First-principles data

Crystal, Case, Functional, Remark, Result
SnSSe (S-Sn-Se from the bottom) on HfSe₂ bilayer as its top layer slides from the AbC AcB into the AbC BaC stacking, "site letters run upward, cations lowercase and anions uppercase, layers constrained to equal in-plane lattice constants", DFT-LDA, "not checked against measurements; rough, as the gap is nearly or fully closed", "shift in the vacuum electrostatic potential step, Δ(V_above − V_below) -159.2 mV; switchable 2D sheet polarization (half the size of the change in dipole per area normal to the plane) 0.705 pC/m; sliding energy barrier from AbC AcB stacking 23.86 meV per unit cell; sliding barrier normalized by interface area, out of AbC AcB stacking 2.028 meV Å⁻²; sliding energy barrier from AbC BaC stacking 9.61 meV per unit cell; peak shear stress τ_max, sliding from the AbC AcB stacking 446 MPa"
PtSSe (S-Pt-Se from the bottom) on ZrS₂ bilayer as its top layer slides from the AbC AcB into the AbC BaC stacking, "site letters run upward, cations lowercase and anions uppercase, layers constrained to equal in-plane lattice constants", HSE06-D3(BJ) on r²SCAN+rVV10 geometries, not checked against measurements, "shift in the vacuum electrostatic potential step, Δ(V_above − V_below) -99.4 mV; switchable 2D sheet polarization (half the size of the change in dipole per area normal to the plane) 0.440 pC/m"
a bilayer of PtSSe (Se-Pt-S from the bottom) on H-MoTe2 sliding from AbA BaC to AbA CbA stacking, "sites lettered from the bottom, anions in capitals, strained to a common lattice", HSE06-D3(BJ) on r²SCAN+rVV10 geometries, not checked against measurements, "shift in the vacuum electrostatic potential step, Δ(V_above − V_below) -28.3 mV; switchable 2D sheet polarization (half the size of the change in dipole per area normal to the plane) 0.125 pC/m"
bilayer of boron phosphide on MoSSe (S-Mo-Se from the bottom) sliding from AbA Bc to AbA Ca stacking, "site letters run upward, cations lowercase and anions uppercase, layers constrained to equal in-plane lattice constants", HSE06-D3(BJ) on r²SCAN+rVV10 geometries, "not checked against measurements; only one of the two stackings is stable, so it can't switch", "shift in the vacuum electrostatic potential step, Δ(V_above − V_below) -17.7 mV; switchable 2D sheet polarization (half the size of the change in dipole per area normal to the plane) 0.078 pC/m"
bilayer of ZrSSe (S-Zr-Se from the bottom) on GaSe sliding from AbbA BaC to AbbA CbA stacking, "site letters run upward, cations lowercase and anions uppercase, layers constrained to equal in-plane lattice constants", HSE06-D3(BJ) on r²SCAN+rVV10 geometries, not checked against measurements, "shift in the vacuum electrostatic potential step, Δ(V_above − V_below) 22.6 mV; switchable 2D sheet polarization (half the size of the change in dipole per area normal to the plane) 0.100 pC/m"
parallel bilayer of CdI2-type ZnBr2 on PtSe2 sliding from AbC AbC to AbC BcA stacking, "site letters run upward, cations lowercase and anions uppercase, layers constrained to equal in-plane lattice constants", HSE06-D3(BJ) on r²SCAN+rVV10 geometries, not checked against measurements, "shift in the vacuum electrostatic potential step, Δ(V_above − V_below) -53.2 mV; switchable 2D sheet polarization (half the size of the change in dipole per area normal to the plane) 0.236 pC/m"
a parallel bilayer of GaSe-type InS sliding from AbbA BccB to AbbA CaaC stacking, "sites lettered from the bottom, anions in capitals", HSE06-D3(BJ) on r²SCAN+rVV10 geometries, not checked against measurements, "shift in the vacuum electrostatic potential step, Δ(V_above − V_below) -38.6 mV; switchable 2D sheet polarization (half the size of the change in dipole per area normal to the plane) 0.171 pC/m"
"bilayer α-In₂Se₃-type Ga₂Te₃ with neither fourfold side at the interface, sliding from AbBcA BaCcB to AbBcA CbAaC stacking", "stacking order: bottom → top, anions: uppercase", optB86b-vdW, "not checked against measurements; rough, as the gap is nearly or fully closed; a layer's own planes slip at some shifts, so it may keep its form only by symmetry", "shift in the vacuum electrostatic potential step, Δ(V_above − V_below) -34.6 mV; switchable 2D sheet polarization (half the size of the change in dipole per area normal to the plane) 0.153 pC/m"
bilayer of GaSe-type Ga2SSe (S-Ga-Ga-Se from the bottom) on H-MoTe2 sliding from AbA BccB to AbA CaaC stacking, "site letters run upward, cations lowercase and anions uppercase, layers constrained to equal in-plane lattice constants", HSE06-D3(BJ) on r²SCAN+rVV10 geometries, not checked against measurements, "shift in the vacuum electrostatic potential step, Δ(V_above − V_below) 47.7 mV; switchable 2D sheet polarization (half the size of the change in dipole per area normal to the plane) 0.211 pC/m"
an antiparallel bilayer of CdI2-type ZnBr2 on SnSe2 sliding from AbC AcB to AbC BaC stacking, "sites lettered from the bottom, anions in capitals, strained to a common lattice", HSE06-D3(BJ) on r²SCAN+rVV10 geometries, not checked against measurements, "shift in the vacuum electrostatic potential step, Δ(V_above − V_below) -9.5 mV; switchable 2D sheet polarization (half the size of the change in dipole per area normal to the plane) 0.042 pC/m"
"ZrSSe/HfSe₂ heterobilayer (ZrSSe on top, ordered Se-Zr-S from the bottom) under interlayer sliding from AbC AbC to AbC BcA stacking", "site letters run upward, cations lowercase and anions uppercase, layers constrained to equal in-plane lattice constants", DFT-LDA, "not checked against measurements; rough, as the gap is nearly or fully closed", "shift in the vacuum electrostatic potential step, Δ(V_above − V_below) 28.3 mV; switchable 2D sheet polarization (half the size of the change in dipole per area normal to the plane) 0.125 pC/m; sliding barrier starting from the AbC AbC stacking configuration 50.86 meV per unit cell; interlayer sliding barrier per area (AbC AbC start) 4.370 meV Å⁻²; interlayer slip barrier from AbC BcA stacking 0.97 meV per unit cell; theoretical interlayer shear strength, sliding out of AbC AbC stacking 741 MPa"